First-principles data

compound, symmetry, method, remark, formation energy per atom [eV per atom], measured
RbNaS3, Cmc21, MACE-MPA-0+D3(BJ) (machine-learned potential), -, -0.9, -
Ga3InAs2Sb2, Cm, PBE, doubtful: it includes the strain energy of another functional's geometry, -0.2, -
La3Y3Nb2O14, Pm, SevenNet-0 (machine-learned potential), -, -3.3, -
Li3CsS2, P-3m1, LDA, doubtful: it includes the strain energy of another functional's geometry, -1.1, -
GaInAs2, Amm2, PET-OMAD-S+D3(BJ) (machine-learned potential), -, -0.2, -
NbTa3N4, Cmm2, PBEsol, doubtful: it includes the strain energy of another functional's geometry, -1.4, -
Al9Mo2TaTi4, Pmmm, PBE, doubtful: it includes the strain energy of another functional's geometry, -0.3, -
Zn3SnMg2S3Se3, P31m, r²SCAN, doubtful: it includes the strain energy of another functional's geometry, -0.9, -
PbCaSr2O, P4/mmm, WC, -, -1.7, -
Al8C3SiGe2, Cm, PBEsol, doubtful: it includes the strain energy of another functional's geometry, 0.2, -
ScYCaTe2Se2, P2/m, PET-OMat-S+D3(BJ) (machine-learned potential), -, -1.6, -
β-InSe, P63/mmc, LDA, doubtful: it includes the strain energy of another functional's geometry, -0.5, "InSe (phase not stated): formation enthalpy -118 kJ/mol (powder, 298.15 K, uncertainty 13 kJ/mol, auxiliary data not documented, oxygen combustion calorimetry)"
Al3ScO6, Cm, LDA, -, -3.4, -
GaAl7Au4, P-43m, SevenNet-l3i5 (machine-learned potential), -, -0.4, -
GaAlSc4N6, Cmmm, revTPSS, -, -1.5, -
AlGa3In2Sb2As4, Cm, r²SCAN, -, -0.4, -
SnHfGe2O8, P2, r²SCAN+rVV10, doubtful: it includes the strain energy of another functional's geometry, -2.4, -
Ni2CuCo3Rh2, Fmm2, PBE, -, 0.1, -
WMo3C4, Imm2, rev-vdW-DF2, doubtful: it includes the strain energy of another functional's geometry, -0.2, -
hexagonal CrSi2, -, PBE, doubtful: it includes the strain energy of another functional's geometry, -0.3, formation enthalpy -19.14 kcal/mol (298 K)
AlAgO2, P63/mmc, PBEsol, -, -2.0, -
GaAlInScO6, Cm, SevenNet-l3i5 (machine-learned potential), -, -2.5, -
MoSTe, R3m, PET-OMat-S+D3(BJ) (machine-learned potential), -, -0.6, -
Hf3S4Se2, Cm, MACE-MPA-0+D3(BJ) (machine-learned potential), -, -1.6, -
Hg2CdS3, Cmc21, r²SCAN, -, -0.4, -
HfTi2N3, I4/mmm, vdW-DF-cx, doubtful: it includes the strain energy of another functional's geometry, -2.0, -
3C-SiC, F-43m, PBE, -, -0.3, "formation enthalpy -62.7 kJ/mol (3C, 298 K)"
CuCoHf2Ge2, R3m, r²SCAN, doubtful: it includes the strain energy of another functional's geometry, -0.6, -
Al2Ga4P3N3, C222, r²SCAN, -, -0.6, -
Hf5C2N3, C2/m, PET-OMat-S (machine-learned potential), -, -1.5, -
Ru2TaTi, P4/mmm, r²SCAN, doubtful: it includes the strain energy of another functional's geometry, -0.6, -
Ga2In2SSe3, Cm, PET-OMat-S+D3(BJ) (machine-learned potential), -, -0.5, -